Simulation summary

According to HSE06 hybrid DFT, CaPb15Zr16O48 in Imm2 has a computed energy gap of 4.03 eV. At the HSE06 hybrid DFT level, ZnGaPS in Pmn21 shows a computed energy gap of 2.85 eV.